Computed values

DFT (r2SCAN) gives BeCd2 (space group C2/c) (remark: doubtful: it includes the strain energy of another functional's geometry) an energy of mixing from Be and Cd in the P63/mmc structure of 260.8 meV/atom.